[spin-polarised G0W0 from r2SCAN (with r2SCAN+U's spin-orbit coupling added)] orthorhombic chromium(III) vanadate [Cmcm], start: r²SCAN: band gap by G0W0 from r2SCAN with spin-orbit coupling = 3.32 eV, splitting of the conduction edge between the spins by G0W0 from r2SCAN with spin-orbit coupling = 0.00 eV, margin from the conduction edge up to the lowest empty d level by G0W0 from r2SCAN with spin-orbit coupling = 0.00 eV